## MgZnO2 (Pmc21) with 12.5% of the Zn sites occupied by In (2.6×10²¹ cm⁻³), ordered-alloy model without spin-orbit coupling, periodic arrangement of neutral dopant atoms, undoped bulk r2SCAN cell dimensions
TASK on r²SCAN geometries results
remark: the same calculation in HSE06 missed its lab check; the mass is rough, as the band is strongly mixed
optical effective mass of the electrons: 0.629 m_e
unscreened plasma energy: 2.41 eV